Computed values

LDA predicts that Mg$_{6}$S$_{2}$Se$_{3}$Te (P3m1) has a static dielectric constant of 7.4.
GGA-PBEsol predicts that Mg$_{2}$SSe (P$\bar{4}$m2) (uniaxial [001] strain of -0.8%) has a static dielectric constant of 7.0.
GGA-PBEsol predicts that Ag$_{2}$S (Cmcm) (under biaxial strain of +1.2% in the (100) plane) (remark: doubtful) has a static dielectric constant of 13.2. Experimentally, unstrained Ag2S (P21/c) has a static permittivity of 10 (300 K).
GGA-PBEsol predicts that rutile TiO$_{2}$ (uniaxial [001] strain of -1%) has a static dielectric constant of 302.3. As measured, unstrained TiO2 (rutile, P42/mnm) has a static permittivity of 100 (ceramic).
PBE+D3(BJ) gives ZrSSe (P3m1) (on the lattice of SnSSe) (remark: doubtful) a static dielectric constant of 42.2.
GGA-PBEsol predicts that Sn3PtS7Se (R3m) (remark: doubtful) has a static dielectric constant of 13.7.
GGA-PBE gives MgCdZnO$_{3}$ (Imm2) (+3% uniaxial deformation along [100], cell otherwise fixed) (remark: doubtful) a static dielectric constant of 10.5.
GGA-PBEsol predicts that beta-Ge3N4 (P63/m) (started as P63/m) has a static dielectric constant of 10.1. Measurements on Ge3N4 (phase not stated) find a static permittivity of 6.5 (film).
r²SCAN predicts that MgGaAlSe$_{4}$ (I$\bar{4}$) (at 4 gigapascals) has a static dielectric constant of 8.0.
GGA-PBEsol gives CdZnSe2 (R3m) (on the lattice of MgZnSe2) (remark: doubtful) a static dielectric constant of 10.7.
GGA-PBEsol gives SrSnO3 (Pm-3m) (on the lattice of SrTiO3) a static dielectric constant of 25.7. Measurements on unstrained SrSnO3 (perovskite, Pnma) find a static permittivity of 18 (ceramic, 293 K, at 1 MHz).
GGA-PBEsol predicts that MgZn$_{2}$O$_{3}$ (P3m1) (at 8 gigapascals) (remark: doubtful) has a static dielectric constant of 7.7.
GGA-PBE predicts that Al5P2As3 (R3m) (+1% biaxial strain in the (0001) plane) has a static dielectric constant of 11.2.
GGA-PBEsol gives elpasolite Cs$_{2}$LiYCl$_{6}$ (uniaxial [110] strain of +2%) a static dielectric constant of 10.8.
LDA predicts that stishovite (SiO2) (P42/mnm) (+2.4% shear strain between [100] and [001]) has a static dielectric constant of 10.2. Experiment gives unstrained SiO2 (phase not stated) a static permittivity of 3.9.
GGA-PBEsol gives BaSe$_{3}$ (P$\bar{4}$2$_{1}$m) (uniaxial [100] strain of -1.5%) (remark: doubtful) a static dielectric constant of 16.4.
GGA-PBEsol predicts that Al4P3As (I-42m) (+1% biaxial strain in the (001) plane, other dimensions held) has a static dielectric constant of 10.9.
GGA-PBEsol predicts that Na$_{2}$Cd$_{3}$Te$_{4}$ (P$\bar{4}$3m) (at 1 gigapascals) (remark: doubtful) has a static dielectric constant of 10.4.
r²SCAN gives layered hexagonal AlN (under biaxial strain of -1.5% in the (10$\bar{1}$0) plane) a static dielectric constant of 14.5. As measured, unstrained AlN (wurtzite, P63mc) has a static permittivity of 9.14.
GGA-PBE predicts that wurtzite AlP (P6$_{3}$mc) (uniaxial [1$\bar{1}$00] strain of +2%) has a static dielectric constant of 10.6. In experiments on unstrained AlP (zincblende, F-43m), the static permittivity is 9.8 (298 K).
LDA predicts that CdZnS$_{2}$ (P$\bar{4}$m2) (uniaxial [110] strain of +1%) has a static dielectric constant of 9.4.
GGA-PBEsol predicts that rhombohedral LaOF has a static dielectric constant of 14.4.
GGA-PBE gives Ba$_{2}$AlTaO$_{6}$ (P4/mmm) a static dielectric constant of 53.5.
GGA-PBEsol gives α-CsCl (+1.5% biaxial (111) strain at constant perpendicular cell length) a static dielectric constant of 9.3. In experiments on unstrained CsCl (Pm-3m), the static permittivity is 7.2 (table mostly at 300 K).